Computed values

gas-phase dissociation VCpF → VCp + F by CCSD(T)//ωB97X-D3(BJ) (remark: not checked against measurements) → D_0 6.70 eV
gas-phase dissociation InCl2(hfac) → InCl(hfac) + Cl, hfac: hexafluoroacetylacetonato by ωB97M-V//ωB97X-D3(BJ) (remark: not checked against measurements) → D_0 3.89 eV
mono-pyridine adduct WOCl$_4$(py) dissociating in the gas phase to WOCl$_4$ and free pyridine, py: pyridine by B2GP-PLYP-D3(BJ)//ωB97X-D3(BJ) (remark: not checked against measurements) → D_0 1.18 eV
gas-phase dissociation MgCpCl → MgCp + Cl by B2GP-PLYP-D3(BJ)//ωB97X-D3(BJ) (remark: not checked against measurements) → D_0 4.84 eV
gas-phase dissociation Cu(MeCp)2 → Cu(MeCp) + MeCp by ωB97M-V//ωB97X-D3(BJ) (remark: not checked against measurements) → D_0 1.97 eV
gas-phase dissociation CoCp(NCMe) → Co(NCMe) + Cp, NCMe: acetonitrile by r2SCAN-D4//ωB97X-D3(BJ) (remark: not checked against measurements; a ground state's spin is unsure) → D_0 3.99 eV
gas-phase dissociation ScCl3(PMe3) → ScCl2(PMe3) + Cl by B2GP-PLYP-D3(BJ)//ωB97X-D3(BJ) (remark: not checked against measurements) → D_0 5.58 eV
gas-phase dissociation Y(NH2)(OiPr)2 → Y(NH2)(OiPr) + OiPr by ωB97M-V//ωB97X-D3(BJ) (remark: not checked against measurements) → D_0 4.94 eV
gas-phase dissociation Hf(OMe)4(thf) → Hf(OMe)4 + THF, thf: tetrahydrofuran by ωB97M-V//ωB97X-D3(BJ) (remark: not checked against measurements) → D_0 0.59 eV
gas-phase dissociation NiCl2(tmeda) → NiCl2 + tmeda, tmeda: tetramethylethylenediamine by B2GP-PLYP-D3(BJ)//ωB97X-D3(BJ) (remark: not checked against measurements) → D_0 2.57 eV
gas-phase dissociation TiCp(NMe2) → TiCp + NMe2 by CCSD(T)//ωB97X-D3(BJ) (remark: not checked against measurements; a ground state's spin is unsure) → D_0 3.84 eV
gas-phase dissociation GaCl2(hfac) → GaCl(hfac) + Cl, hfac: hexafluoroacetylacetonato by B2GP-PLYP-D3(BJ)//ωB97X-D3(BJ) (remark: not checked against measurements) → D_0 4.39 eV
PdF(acac)(g) → PdF(g) + acac(g), acac: acetylacetonato by r2SCAN-D4//ωB97X-D3(BJ) (remark: not checked against measurements) → D_0 3.20 eV
gas-phase dissociation Ti(GeH3)(NMe2)3 → Ti(GeH3)(NMe2)2 + NMe2 by B2GP-PLYP-D3(BJ)//ωB97X-D3(BJ) (remark: not checked against measurements) → D_0 3.90 eV
gas-phase dissociation AlMe3(py) → AlMe3 + pyridine, py: pyridine by CCSD(T)//ωB97X-D3(BJ) (remark: not checked against measurements) → D_0 1.14 eV
gas-phase dissociation SiCl3(hmds) → SiCl2(hmds) + Cl, hmds: bis(trimethylsilyl)amido by B2GP-PLYP-D3(BJ)//ωB97X-D3(BJ) (remark: not checked against measurements) → D_0 4.60 eV